[r2SCAN+U] NiPd3O4 (Pnnm): bulk modulus = 173 GPa
[r2SCAN+rVV10] Cd2ZnSe2S (Cmc21): computed band gap = 1.47 eV
[strained cells' levels (r2SCAN, without spin-orbit coupling)] Te5Se (P2/c), temperature: 300, bands: hse06, carriers: holes, doping: 19: holes' deformation potential = 1.2 eV
[DFT (r2SCAN)] (111) Ni3Ga3Si4 surface (Im-3m), spin polarization neglected: work function = 4.54 eV
[hybrid DFT (HSE06)] Ag2ZnSiO4 (I-4): least vertical distance from the electrons' band to the next, near its edge, in HSE06 = 4.91 eV
[Boltzmann transport at a constant relaxation time (r2SCAN's bands fitted to HSE06's, with spin-orbit coupling)] delafossite copper scandium oxide (R-3m), temperature: 600, bands: hse06, doping: 21: Seebeck coefficient with 10²¹ electrons per cm³ at 600 K from the bands alone = -118 μV/K, conductivity mass with 10²¹ electrons per cm³ at 600 K = 0.83 mₑ, complexity factor with 10²¹ electrons per cm³ at 600 K = 4.3, peak power factor with electrons at 600 K for 10 fs = 47.1 μW/(cm K²), peak power factor with electrons at 600 K for 10 fs along the best axis = 49.4 μW/(cm K²), ratio of the best axis's peak power factor with electrons at 600 K to the worst axis's at that doping = 1.1
[DFT (r2SCAN)] NiHg (Pm-3m): density = 14.30 g/cm³, energy above competing phases = 234 meV/atom, cohesive energy = 2.33 eV/atom, states at Fermi level = 0.58 per eV per atom [experiment: NiHg (AuCu (L1_0) type, P4/mmm): density = 15.4 g/cm³ (X-ray density, X-ray diffraction)]
[hybrid DFT (HSE06)] Sn3Te2Se (Pnma): computed least direct gap = 0.55 eV